Relaxed structures from a DFT study of these cases:
- N on Si's site with added H near the interface of SiO2 on Si0.75Ge0.25(001) strained to Si
- N on Si's site near the interface of SiO2 on Si0.75Ge0.25(001) strained to Si

They can include metastable forms and reference structures, such as a clean host or a free molecule. Learned potentials proposed many of the starting structures, and made any amorphous part.

A periodic cell (Ge20H7NO69Si112), relaxed in HSE06:
209
Lattice="10.8886 0 0 0 10.8886 0 0.5327 0.1803 30.2467" pbc="T T T"
O 2.854 8.173 0.176
O 8.355 2.697 0.282
Si 4.451 4.121 0.648
Si 1.696 7.081 0.617
Si 1.317 1.255 0.72
Si 3.966 9.3 0.652
Si 7.277 1.555 0.784
Si 7.504 7.359 0.79
Si 9.186 9.094 0.767
Si 9.475 3.76 0.863
Si 2.862 5.406 1.864
Si 8.366 5.504 1.997
Si 0.135 8.179 1.983
Si 5.623 8.185 1.951
Si 2.848 10.896 1.991
Si 5.715 2.758 2.067
Si 8.324 10.834 2.106
Si 0.089 2.583 2.186
Si 4.251 1.378 3.329
Si 1.554 4.042 3.319
Si 4.251 6.759 3.269
Si 7.043 4.128 3.411
Si 9.754 6.776 3.396
Si 1.507 9.52 3.362
Si 6.895 9.525 3.415
Si 9.654 1.254 3.524
Si 2.921 2.733 4.714
Ge 5.579 5.426 4.748
Si 2.917 8.145 4.661
Si 8.345 8.161 4.709
Si 8.358 2.732 4.782
Ge 0.202 5.371 4.774
Ge 0.16 10.792 4.846
Ge 5.55 10.887 4.793
Ge 1.565 1.362 6.146
Ge 1.604 6.795 6.141
Ge 6.999 6.811 6.145
Si 4.198 9.47 6.143
Ge 6.981 1.384 6.176
Si 4.243 4.048 6.153
Si 9.721 4.011 6.188
Si 9.652 9.443 6.193
Si 5.598 2.733 7.545
Si 8.365 5.394 7.508
Si 0.164 8.113 7.518
Si 5.595 8.167 7.52
Si 2.885 10.84 7.528
Si 8.337 10.853 7.543
Si 0.175 2.665 7.573
Si 2.948 5.412 7.553
Si 9.696 1.286 8.941
Si 4.228 1.354 8.852
Si 1.573 4.029 8.872
Si 7.022 4.045 8.884
Si 4.305 6.79 8.923
Si 9.701 6.758 8.867
Si 1.526 9.462 8.873
Si 6.947 9.521 8.886
Ge 0.18 5.365 10.237
Si 8.332 8.142 10.178
Si 2.918 8.163 10.242
Si 2.936 2.706 10.251
Si 8.352 2.692 10.27
Ge 5.712 5.418 10.316
Ge 11.033 10.734 10.337
Ge 5.551 10.894 10.268
Ge 1.581 1.304 11.631
Si 4.308 4.039 11.642
Ge 1.582 6.765 11.628
Ge 6.94 1.384 11.695
Si 9.713 4.017 11.651
Si 9.618 9.314 11.713
Si 4.196 9.529 11.669
Ge 7.136 6.826 11.753
Si 11.082 2.652 12.974
Si 2.996 5.4 12.989
Si 5.607 8.214 12.971
Si 8.249 10.761 12.975
Si 5.628 2.821 13.14
Si 8.697 5.541 13.126
Si 10.872 7.772 13.063
Si 2.833 10.824 13.117
N 10.055 6.415 13.905
Si 9.598 1.289 14.198
Si 1.627 4 14.27
Si 4.273 6.899 14.326
Si 1.285 9.354 14.304
Si 7.097 4.282 14.45
Si 6.835 9.558 14.425
Si 4.189 1.429 14.514
Ge 11.059 5.501 15.343
H 8.99 7.41 15.489
Si 8.356 2.691 15.609
Si 2.823 8.229 15.628
Si 10.815 10.764 15.59
Ge 5.755 5.78 15.829
Si 3.019 2.966 15.896
Ge 5.564 10.962 15.895
Si 8.034 8.394 16.035
O 0.955 0.934 16.302
Si 10.058 3.795 16.734
Si 1.691 6.661 16.89
Si 4.119 4.654 17.012
Si 7.25 1.291 17.116
Si 3.898 9.695 17.072
Si 9.299 9.905 17.164
Si 0.736 2.133 17.371
O 2.28 2.641 17.378
O 2.82 5.596 17.423
Ge 6.735 7.234 17.599
O 8.359 0.247 17.725
H 2.92 10.64 17.671
H 9.593 4.346 18.02
O 0.903 7.229 18.192
O 6.641 2.18 18.33
O 4.884 4.17 18.371
O 9.925 9.1 18.448
O 11.062 1.459 18.729
Si 5.165 8.622 18.67
Si 6.194 3.539 19.075
O 7.462 4.558 19.145
Si 10.553 7.745 19.082
O 9.475 6.53 19.167
Si 7.913 6.11 19.4
O 5.833 9.887 19.493
O 4.556 7.63 19.828
Si 10.847 1.341 20.323
O 11.092 8.185 20.543
O 5.745 3.176 20.566
O 9.274 1.255 20.739
O 0.646 10.845 20.843
O 0.605 2.669 20.938
O 4.601 0.841 21.032
O 7.699 6.384 20.995
Si 5.585 10.457 20.991
O 3.188 3.013 21.262
Si 4.487 7.744 21.444
Si 4.653 2.4 21.456
Si 10.921 9.486 21.492
O 7.004 10.929 21.571
O 1.542 5.021 21.683
O 9.333 9.731 21.734
Si 8.567 0.265 21.821
Si 1.723 3.4 21.83
O 2.981 7.34 21.841
O 4.89 9.264 21.848
O 5.484 6.741 22.216
Si 6.976 6.167 22.43
Si 2.268 6.121 22.62
O 6.944 4.603 22.865
O 0.75 9.208 22.904
O 5.178 2.577 22.975
O 8.739 0.888 23.293
O 1.471 2.868 23.329
O 3.415 5.286 23.394
O 7.687 6.995 23.625
O 1.255 6.749 23.701
Si 6.184 3.526 23.813
H 1.935 3.266 24.07
Si 0.623 8.171 24.135
O 9.973 7.904 24.473
O 7.203 2.567 24.612
Si 8.077 1.209 24.722
O 5.32 4.363 24.896
Si 3.904 5.124 24.912
Si 8.582 7.281 24.942
O 7.156 10.829 25.178
O 1.36 8.774 25.419
O 2.744 4.2 25.571
O 4.049 6.573 25.588
O 9.297 1.476 25.746
O 8.807 5.884 25.745
O 7.918 8.388 25.926
O 5.409 8.852 25.991
H 2.865 10.665 26.14
Si 6.854 9.581 26.176
O 0.754 2.686 26.418
Si 2.131 9.498 26.638
Si 4.51 7.678 26.675
Si 10.136 2.256 26.876
Si 2.026 3.569 26.871
O 9.358 3.648 27.204
Si 8.984 5.231 27.217
O 3.187 8.41 27.256
O 3.114 2.639 27.612
O 5.287 4.173 27.665
O 1.056 9.991 27.744
O 6.913 10.205 27.674
O 1.611 4.794 27.822
O 5.352 6.856 27.801
O 5.371 1.469 28.004
O 7.587 5.416 27.999
O 10.178 6.045 27.977
O 10.308 1.201 28.102
Si 4.571 2.845 28.273
Si 6.016 5.472 28.331
Si 6.155 0.255 28.749
Si 0.584 5.537 28.815
Si 11.013 10.792 28.792
O 9.94 9.757 29.438
O 1.406 6.722 29.54
H 7.771 7.286 29.604
O 5.115 10.215 29.57
O 7.229 0.951 29.723
O 4.437 3.148 29.857
O 10.937 4.455 29.876
O 5.811 5.368 29.942
H 2.424 2.39 30.022
O 0.985 0.374 30.069

A periodic cell (Ge20H7NO69Si112, charge -1, net moment 1 μB), relaxed in HSE06:
209
Lattice="10.8886 0 0 0 10.8886 0 0.5327 0.1803 30.2467" pbc="T T T"
O 2.826 8.193 0.163
O 8.332 2.714 0.263
Si 4.411 4.129 0.646
Si 1.667 7.099 0.601
Si 3.944 9.317 0.639
Si 1.287 1.28 0.715
Si 7.255 1.571 0.769
Si 9.446 3.783 0.849
Si 7.465 7.385 0.774
Si 9.156 9.111 0.752
Si 2.824 5.425 1.856
Si 5.59 8.207 1.949
Si 2.826 0.034 1.972
Si 8.329 5.529 1.974
Si 0.104 8.202 1.964
Si 5.687 2.774 2.053
Si 8.298 10.855 2.096
Si 0.058 2.611 2.179
Si 4.217 1.406 3.316
Si 1.512 4.075 3.319
Si 4.213 6.782 3.264
Si 1.474 9.549 3.341
Si 7.007 4.155 3.393
Si 9.708 6.811 3.373
Si 6.861 9.556 3.406
Si 9.62 1.283 3.518
Si 2.874 8.175 4.649
Si 2.887 2.762 4.704
Ge 5.544 5.451 4.74
Si 8.307 8.192 4.702
Ge 5.513 0.03 4.781
Si 8.32 2.766 4.771
Ge 0.147 5.417 4.755
Ge 0.131 10.82 4.834
Ge 1.532 1.394 6.139
Si 4.203 4.079 6.147
Ge 1.542 6.838 6.127
Ge 6.957 6.846 6.138
Si 4.154 9.508 6.126
Ge 6.935 1.424 6.163
Si 9.67 4.065 6.173
Si 9.614 9.481 6.184
Si 0.141 2.728 7.538
Si 5.553 2.761 7.547
Si 2.882 5.445 7.523
Si 8.309 5.431 7.516
Si 5.544 8.204 7.502
Si 11.01 8.162 7.525
Si 2.857 10.879 7.528
Si 8.297 10.9 7.524
Si 4.193 1.386 8.875
Si 9.647 1.38 8.889
Si 1.544 4.054 8.871
Si 6.953 4.085 8.897
Si 4.212 6.837 8.879
Si 9.658 6.796 8.867
Si 1.489 9.522 8.88
Si 6.898 9.565 8.857
Ge 11.036 5.391 10.224
Si 8.271 8.193 10.153
Si 2.899 2.737 10.286
Si 8.312 2.74 10.274
Ge 5.553 5.439 10.272
Si 2.871 8.203 10.251
Ge 5.529 10.922 10.284
Ge 11.011 10.889 10.275
Ge 1.541 6.785 11.629
Ge 6.95 6.867 11.628
Si 9.575 9.5 11.569
Ge 1.536 1.38 11.703
Ge 6.915 1.424 11.715
Si 4.225 4.077 11.718
Si 9.681 4.061 11.657
Si 4.159 9.566 11.687
Si 10.782 7.973 12.843
Si 8.498 5.635 12.935
Si 5.557 8.239 12.998
Si 8.244 10.813 12.994
Si 11.053 2.757 13.067
Si 2.884 5.421 13.094
Si 5.627 2.858 13.174
Si 2.804 10.842 13.151
N 9.608 6.864 13.532
Si 9.632 1.295 14.247
Si 1.286 9.28 14.287
Si 4.258 6.886 14.37
Si 6.904 9.501 14.44
Si 4.207 1.439 14.54
Si 1.489 4.122 14.5
Si 7.167 4.291 14.47
H 9.912 6.595 14.483
Si 10.87 10.698 15.573
Si 8.438 2.686 15.701
Si 2.741 8.094 15.702
Ge 5.8 5.753 15.828
Si 3.025 2.98 15.931
Si 8.215 8.218 15.903
Ge 5.591 10.912 15.897
Ge 10.987 5.441 15.956
O 1.11 0.75 16.305
Si 3.923 9.596 17.038
Si 7.331 1.186 17.131
Si 10.167 3.519 17.051
Si 4.242 4.596 17.073
Si 9.388 9.755 17.112
Si 1.821 6.472 17.177
Si 0.873 1.885 17.44
O 2.374 2.517 17.413
Ge 6.878 7.195 17.556
O 3.132 5.627 17.708
O 8.424 10.977 17.674
H 3.023 10.529 17.766
O 5.066 3.969 18.329
O 6.837 2.024 18.443
H 9.675 3.764 18.425
O 10.03 8.98 18.418
O 1.149 7.204 18.485
Si 5.253 8.556 18.615
O 0.455 1.116 18.808
Si 6.357 3.414 19.1
O 7.579 4.484 19.168
O 9.598 6.44 19.199
Si 10.659 7.68 19.161
Si 8.021 6.044 19.383
O 5.859 9.855 19.448
O 4.646 7.577 19.796
Si 10.981 1.214 20.366
O 5.866 3.115 20.6
O 9.384 1.162 20.709
O 11.047 8.152 20.667
O 0.692 2.604 20.902
Si 5.637 10.414 20.947
O 4.66 0.804 21.044
O 7.763 6.338 20.982
O 0.74 10.781 21.057
O 3.279 2.994 21.239
Si 4.543 7.703 21.401
Si 4.735 2.364 21.457
O 7.067 10.882 21.512
Si 10.948 9.432 21.637
O 1.607 4.976 21.651
Si 8.613 0.253 21.814
Si 1.801 3.355 21.788
O 3.032 7.306 21.814
O 4.951 9.221 21.816
O 9.372 9.719 21.895
O 5.524 6.694 22.189
Si 7.019 6.134 22.403
Si 2.328 6.079 22.585
O 6.989 4.581 22.882
O 5.22 2.555 22.994
O 0.786 9.13 23.041
O 8.71 0.983 23.249
O 1.55 2.827 23.293
O 3.479 5.255 23.369
O 7.697 6.982 23.612
O 1.322 6.658 23.703
Si 6.21 3.52 23.831
H 2.003 3.244 24.029
Si 0.657 8.037 24.209
O 10.013 7.736 24.519
Si 8.091 1.223 24.707
O 7.21 2.577 24.677
O 5.345 4.364 24.91
Si 3.931 5.126 24.899
Si 8.568 7.228 24.947
O 7.196 10.819 25.151
O 1.351 8.589 25.541
O 2.757 4.219 25.563
O 4.061 6.58 25.575
O 9.333 1.455 25.718
O 8.701 5.828 25.766
O 7.951 8.385 25.909
O 5.442 8.844 25.959
H 2.812 10.589 26.064
Si 6.883 9.578 26.152
O 0.763 2.699 26.392
Si 4.553 7.673 26.66
Si 2.14 9.432 26.666
Si 10.156 2.241 26.853
Si 2.034 3.579 26.853
O 9.358 3.614 27.204
Si 8.966 5.191 27.228
O 3.258 8.413 27.291
O 3.115 2.637 27.589
O 6.916 10.211 27.649
O 5.291 4.167 27.667
O 1.619 4.79 27.823
O 5.414 6.846 27.766
O 1.098 9.967 27.784
O 10.18 6.029 27.929
O 5.361 1.466 27.997
O 10.34 1.183 28.072
O 7.606 5.358 28.076
Si 4.564 2.842 28.267
Si 6.025 5.458 28.341
Si 6.153 0.252 28.732
Si 0.577 5.541 28.795
Si 11.021 10.78 28.793
O 9.923 9.759 29.418
O 1.386 6.738 29.516
H 7.719 7.328 29.586
O 5.115 10.209 29.552
O 7.224 0.955 29.706
O 4.409 3.151 29.847
O 10.912 4.474 29.861
O 5.765 5.384 29.943
H 2.372 2.405 29.992
O 0.954 0.377 30.088

A periodic cell (Ge20H7NO69Si112, charge -2), relaxed in HSE06:
209
Lattice="10.8886 0 0 0 10.8886 0 0.5327 0.1803 30.2467" pbc="T T T"
O 2.829 8.196 0.155
O 8.334 2.716 0.258
Si 1.671 7.104 0.604
Si 3.944 9.319 0.642
Si 1.29 1.283 0.718
Si 4.414 4.136 0.653
Si 7.257 1.575 0.774
Si 7.469 7.389 0.774
Si 9.159 9.116 0.755
Si 9.446 3.784 0.852
Si 2.828 5.43 1.861
Si 5.593 8.21 1.949
Si 2.828 0.035 1.974
Si 8.33 5.532 1.973
Si 0.108 8.208 1.964
Si 5.691 2.778 2.056
Si 8.302 10.859 2.098
Si 0.059 2.614 2.181
Si 4.221 1.408 3.316
Si 1.515 4.077 3.32
Si 4.218 6.787 3.269
Si 1.479 9.551 3.346
Si 7.012 4.158 3.398
Si 9.713 6.814 3.367
Si 6.864 9.558 3.407
Si 9.625 1.285 3.522
Si 2.891 2.764 4.703
Ge 5.551 5.455 4.746
Si 2.879 8.177 4.656
Si 8.314 8.192 4.697
Ge 5.517 0.033 4.782
Si 8.325 2.767 4.777
Ge 0.149 5.422 4.752
Ge 0.136 10.823 4.841
Ge 1.54 1.398 6.143
Si 4.207 4.079 6.148
Ge 1.541 6.839 6.129
Ge 6.971 6.848 6.14
Si 4.163 9.51 6.132
Ge 6.941 1.421 6.168
Si 9.677 4.071 6.174
Si 9.619 9.475 6.184
Si 0.15 2.738 7.538
Si 5.56 2.763 7.55
Si 2.881 5.444 7.521
Si 8.322 5.436 7.526
Si 5.562 8.208 7.503
Si 11.009 8.159 7.534
Si 2.863 10.879 7.532
Si 8.302 10.89 7.526
Si 4.202 1.386 8.879
Si 9.655 1.381 8.872
Si 1.546 4.061 8.883
Si 6.958 4.089 8.897
Si 4.219 6.838 8.86
Si 9.665 6.796 8.891
Si 1.49 9.525 8.88
Si 6.918 9.553 8.876
Si 2.885 8.2 10.232
Si 8.281 8.185 10.195
Si 2.907 2.736 10.291
Si 8.323 2.734 10.259
Ge 5.552 5.449 10.26
Ge 11.047 5.394 10.253
Ge 5.54 10.921 10.288
Ge 11.008 10.896 10.269
Ge 1.575 6.799 11.633
Si 9.614 9.497 11.59
Ge 1.544 1.372 11.7
Ge 6.93 1.428 11.712
Si 9.682 4.037 11.655
Si 4.244 4.076 11.712
Ge 6.956 6.831 11.651
Si 4.16 9.563 11.679
Si 8.566 5.646 12.946
Si 10.784 7.926 12.862
Si 5.55 8.226 12.983
Si 8.262 10.818 12.987
Si 11.068 2.752 13.06
Si 2.901 5.413 13.084
Si 5.651 2.867 13.172
Si 2.808 10.833 13.15
N 9.651 6.825 13.343
Si 9.637 1.303 14.251
Si 1.296 9.263 14.284
Si 4.255 6.891 14.37
Si 6.857 9.545 14.409
Si 4.21 1.451 14.523
Si 1.487 4.138 14.493
Si 7.205 4.296 14.463
H 8.933 7.265 15.369
Si 10.881 10.695 15.558
Si 8.469 2.707 15.716
Si 2.737 8.088 15.715
Ge 10.92 5.546 15.791
Ge 5.801 5.741 15.812
Si 3.023 2.985 15.903
Ge 5.582 10.946 15.895
Si 8.085 8.305 15.966
O 1.102 0.746 16.317
Si 10.23 3.599 16.996
Si 3.91 9.614 17.032
Si 7.347 1.209 17.126
Si 4.237 4.593 17.055
Si 1.788 6.413 17.13
Si 9.389 9.779 17.112
Si 0.871 1.916 17.417
O 2.389 2.512 17.395
Ge 6.8 7.189 17.586
O 3.124 5.613 17.699
O 8.426 10.991 17.689
H 3.009 10.549 17.754
O 5.061 3.967 18.319
H 9.73 3.837 18.374
O 10.047 8.984 18.402
O 6.839 2.025 18.452
O 1.127 7.152 18.458
Si 5.206 8.568 18.626
O 0.45 1.164 18.804
Si 6.351 3.418 19.09
Si 10.659 7.668 19.131
O 7.571 4.49 19.177
O 9.568 6.456 19.196
Si 7.997 6.057 19.375
O 5.85 9.848 19.472
O 4.586 7.606 19.82
Si 10.968 1.228 20.354
O 5.853 3.124 20.595
O 11.055 8.146 20.641
O 9.371 1.169 20.706
O 0.67 2.606 20.935
O 7.745 6.351 20.982
Si 5.626 10.42 20.959
O 0.724 10.784 21.035
O 4.647 0.81 21.053
O 3.264 3 21.241
Si 4.723 2.373 21.449
Si 4.521 7.723 21.421
O 7.053 10.896 21.531
Si 10.939 9.428 21.601
O 1.595 4.982 21.668
Si 8.607 0.25 21.804
Si 1.79 3.359 21.799
O 4.941 9.236 21.846
O 3.015 7.326 21.858
O 9.36 9.71 21.863
O 5.508 6.708 22.2
Si 7.005 6.148 22.398
Si 2.313 6.085 22.602
O 6.978 4.594 22.882
O 5.206 2.567 22.99
O 0.77 9.129 23.014
O 8.725 0.961 23.251
O 1.556 2.835 23.31
O 3.467 5.258 23.381
O 7.691 6.989 23.612
O 1.302 6.659 23.722
Si 6.203 3.525 23.821
H 2.019 3.256 24.037
Si 0.647 8.054 24.197
O 10.003 7.766 24.528
Si 8.093 1.222 24.697
O 7.211 2.575 24.654
O 5.345 4.363 24.913
Si 3.932 5.127 24.905
Si 8.562 7.239 24.944
O 7.191 10.824 25.152
O 1.355 8.626 25.516
O 2.761 4.221 25.572
O 4.064 6.582 25.58
O 9.327 1.464 25.716
O 8.708 5.838 25.762
O 7.937 8.387 25.913
O 5.432 8.855 25.965
H 2.823 10.608 26.078
Si 6.876 9.586 26.155
O 0.762 2.703 26.396
Si 4.546 7.68 26.664
Si 2.137 9.448 26.659
Si 10.152 2.248 26.852
Si 2.033 3.582 26.859
O 9.356 3.624 27.198
Si 8.966 5.201 27.225
O 3.244 8.416 27.283
O 3.113 2.64 27.595
O 6.913 10.221 27.649
O 5.286 4.176 27.668
O 1.616 4.797 27.823
O 5.406 6.855 27.772
O 1.088 9.977 27.771
O 10.179 6.036 27.929
O 5.36 1.474 27.998
O 10.333 1.19 28.07
O 7.601 5.367 28.064
Si 4.562 2.849 28.272
Si 6.022 5.466 28.343
Si 6.151 0.259 28.736
Si 0.575 5.546 28.799
Si 11.018 10.787 28.792
O 9.923 9.766 29.416
O 1.386 6.741 29.517
O 5.112 10.213 29.549
H 7.725 7.337 29.584
O 7.224 0.961 29.706
O 4.41 3.16 29.85
O 10.908 4.474 29.856
O 5.77 5.387 29.943
H 2.377 2.408 29.995
O 0.96 0.386 30.078

A periodic cell (Ge20H7NO69Si112, charge -2), relaxed in HSE06:
209
Lattice="10.8886 0 0 0 10.8886 0 0.5327 0.1803 30.2467" pbc="T T T"
O 2.826 8.211 0.166
O 8.322 2.738 0.275
Si 1.668 7.116 0.612
Si 1.289 1.294 0.727
Si 4.414 4.139 0.66
Si 3.942 9.333 0.658
Si 7.252 1.586 0.783
Si 7.468 7.405 0.799
Si 9.161 9.131 0.777
Si 9.437 3.802 0.871
Si 2.825 5.44 1.866
Si 2.825 0.052 1.993
Si 8.329 5.552 2.006
Si 0.112 8.223 1.98
Si 5.588 8.227 1.97
Si 5.687 2.79 2.072
Si 8.297 10.877 2.114
Si 0.05 2.622 2.192
Si 4.214 1.428 3.341
Si 1.509 4.093 3.331
Si 4.21 6.8 3.283
Si 7.002 4.173 3.42
Si 9.715 6.845 3.397
Si 1.476 9.569 3.367
Si 6.859 9.581 3.427
Si 9.614 1.304 3.542
Si 2.885 2.791 4.727
Si 2.877 8.194 4.676
Si 8.316 8.233 4.727
Ge 5.515 0.057 4.807
Si 8.318 2.788 4.801
Ge 0.152 5.443 4.772
Ge 5.542 5.474 4.767
Ge 0.131 10.846 4.859
Ge 6.975 6.869 6.147
Ge 1.525 1.427 6.165
Ge 6.933 1.449 6.201
Si 4.195 4.109 6.182
Si 9.672 4.097 6.191
Ge 1.538 6.865 6.157
Si 4.164 9.526 6.151
Si 9.607 9.532 6.228
Si 8.321 5.464 7.54
Si 5.578 8.227 7.515
Si 2.853 10.901 7.539
Si 8.304 0.074 7.595
Si 0.133 2.769 7.565
Si 5.558 2.798 7.581
Si 2.873 5.474 7.564
Si 10.994 8.188 7.55
Si 4.191 1.407 8.883
Si 1.512 4.093 8.917
Si 6.969 4.126 8.931
Si 9.659 6.818 8.913
Si 4.24 6.869 8.881
Si 1.467 9.561 8.886
Si 6.933 9.567 8.901
Si 9.64 1.482 8.971
Si 2.876 8.232 10.211
Si 8.312 8.213 10.238
Si 2.878 2.751 10.284
Ge 11.034 5.449 10.309
Ge 5.569 5.472 10.297
Ge 5.542 10.941 10.277
Ge 10.971 10.908 10.295
Si 8.339 2.892 10.405
Ge 1.58 6.869 11.642
Si 4.11 9.619 11.647
Ge 1.5 1.407 11.697
Ge 6.932 1.432 11.706
Si 4.228 4.071 11.698
Ge 6.936 6.906 11.691
Si 9.688 9.445 11.662
Si 9.647 4.3 11.888
Si 2.903 5.431 13.049
Si 10.832 7.881 12.987
Si 5.459 8.27 12.957
Si 8.261 10.797 12.959
Si 11.027 2.79 13.07
Si 2.779 10.866 13.145
Si 5.525 2.746 13.154
Si 8.199 5.678 13.296
Si 9.63 1.283 14.225
Si 1.35 9.273 14.202
Si 1.561 4.079 14.442
Si 4.241 6.875 14.368
Si 6.793 9.556 14.356
Si 4.142 1.389 14.527
Si 6.951 4.08 14.493
N 8.58 6.746 14.634
H 9.494 6.426 15.029
Si 10.873 10.626 15.471
Si 8.018 8.044 15.621
Si 8.401 2.619 15.691
Si 2.727 8.069 15.709
Ge 11.098 5.421 15.822
Ge 5.717 5.667 15.823
Si 3.002 2.923 15.913
Ge 5.528 10.902 15.878
O 1.026 0.622 16.375
Si 10.166 3.541 16.937
Si 9.355 9.524 16.853
Si 7.331 1.058 17.078
Si 4.207 4.508 17.084
Si 3.911 9.558 17.05
Si 1.85 6.388 17.169
Si 0.792 1.851 17.395
O 2.305 2.455 17.374
Ge 6.836 7.131 17.506
O 8.328 10.69 17.461
O 3.123 5.53 17.781
H 3.023 10.487 17.798
O 9.985 8.783 18.188
O 5.086 3.791 18.262
H 9.717 3.818 18.323
O 6.923 1.878 18.45
O 1.137 7.077 18.484
Si 5.259 8.514 18.605
O 0.346 1.175 18.806
Si 6.383 3.279 19.052
O 7.565 4.393 19.133
Si 10.616 7.577 19.06
O 9.568 6.334 19.173
Si 7.984 5.962 19.328
O 5.875 9.8 19.468
O 4.648 7.539 19.798
Si 10.916 1.22 20.363
O 10.954 8.15 20.547
O 5.871 3.017 20.56
O 9.322 1.169 20.728
O 7.716 6.274 20.933
Si 5.606 10.379 20.948
O 4.605 0.753 21.034
O 0.658 2.574 20.954
O 0.67 10.759 21.006
O 3.267 2.976 21.209
Si 4.715 2.318 21.423
Si 4.531 7.67 21.396
Si 10.877 9.398 21.549
O 7.009 10.889 21.554
O 1.584 4.94 21.678
Si 8.566 0.234 21.817
Si 1.798 3.32 21.797
O 3.018 7.269 21.807
O 4.922 9.188 21.824
O 9.306 9.687 21.844
O 5.515 6.675 22.204
Si 7.01 6.1 22.371
Si 2.313 6.053 22.591
O 6.968 4.549 22.863
O 0.731 9.071 22.942
O 5.195 2.529 22.964
O 8.717 0.923 23.269
O 1.6 2.782 23.309
O 3.466 5.235 23.377
O 7.726 6.941 23.571
O 1.312 6.647 23.71
Si 6.187 3.487 23.804
H 2.046 3.219 24.036
Si 0.641 8.042 24.166
O 10.007 7.747 24.539
O 7.194 2.548 24.647
Si 8.084 1.204 24.711
O 5.331 4.324 24.898
Si 3.93 5.108 24.901
Si 8.559 7.213 24.925
O 7.184 10.811 25.173
O 1.363 8.666 25.454
O 2.752 4.221 25.582
O 4.081 6.564 25.568
O 9.32 1.467 25.723
O 8.702 5.82 25.756
O 7.909 8.359 25.884
O 5.412 8.854 25.983
H 2.834 10.61 26.105
Si 6.866 9.567 26.165
O 0.756 2.706 26.41
Si 2.125 9.444 26.642
Si 4.53 7.666 26.662
Si 10.145 2.248 26.862
Si 2.03 3.583 26.873
O 9.346 3.621 27.211
Si 8.963 5.201 27.227
O 3.209 8.384 27.263
O 3.115 2.641 27.604
O 5.292 4.172 27.669
O 1.06 9.958 27.749
O 6.914 10.2 27.664
O 1.615 4.793 27.843
O 5.387 6.85 27.779
O 10.181 6.037 27.922
O 5.366 1.469 27.998
O 10.327 1.187 28.076
O 7.599 5.383 28.066
Si 4.569 2.846 28.277
Si 6.018 5.467 28.348
Si 6.157 0.257 28.744
Si 0.57 5.554 28.808
Si 11.024 10.786 28.79
O 9.932 9.778 29.439
O 1.381 6.753 29.524
H 7.725 7.345 29.609
O 5.113 10.222 29.564
O 7.227 0.968 29.711
O 4.423 3.157 29.855
O 10.893 4.496 29.872
O 5.769 5.388 29.948
O 1.001 0.394 30.049
H 2.379 2.445 30.031
